Calculated properties

We ran r²SCAN on an additional O atom in a-Ti42Si8N50 (in one cell, at the highest saddle of the easiest endless path, with nearby atoms Ti 2.01, Si 2.02, Ti 2.03 Å away) (remark: a learned potential made the glass) and found that its imaginary vibrational frequency of O in the fixed host (lowest of three modes) is 135 cm⁻¹, its second-highest of the three vibrational frequencies of O in the frozen host is 423 cm^-1 and its oxygen vibrational wavenumber in the fixed host (highest of three modes) is 455 cm^-1.